{"compound": "free-standing Hf0.5Zr0.5O2 slab (parent phase: polar orthorhombic Pca21, orientation: (010), cation layers: 4)", "system": "P along c, Hf and Zr ordered on alternate planes, F substituted for 2 O per 27 Å² on each face, 2 F per O removed", "method": "one-shot HSE06 on r2SCAN+rVV10 orbitals and geometries", "remark": "this method missed its lab check; it may have no barrier to the lower form; only metastable; the k-mesh can miss a band edge", "bulk-based ionization potential (IP) of the surface with higher E_vac [eV]": 10.72, "ionisation energy I from bulk Ev at the face with lower E_vac [eV]": 8.62}
{"compound": "freestanding (101)-oriented tetragonal ZrO2 (P42/nmc) thin film with a thickness of 5 cation layers", "system": "clean surfaces, biaxial strain ε = +1.5%, indices of the 3.6 × 3.6 × 5.2 Å bulk cell", "method": "one-shot HSE06 on r2SCAN+rVV10 orbitals and geometries", "remark": "not checked against measurements; it may have no barrier to the lower form; only metastable; the k-mesh can miss a band edge", "ionisation energy I (mean of top and bottom faces) [eV]": 7.80, "average electron affinity (EA) of the top and bottom surfaces [eV]": 2.27, "calculated band-gap energy (counting any surface states) [eV]": 5.53}
{"compound": "free-standing HfO2 slab (parent phase: polar orthorhombic Pca21, orientation: (101), cation layers: 8)", "system": "c as the polar axis, unpassivated", "method": "r2SCAN+rVV10", "remark": "not checked against measurements; it may have no barrier to the lower form; only metastable; the k-mesh can miss a band edge", "ionisation potential at the positive polar surface [eV]": 4.12, "IP on the negative side of the polarization [eV]": 6.75, "electron affinity (EA) on the face with positive polarisation charge [eV]": 1.88, "P− surface electron affinity [eV]": 4.51, "calculated band-gap energy (counting any surface states) [eV]": 2.23}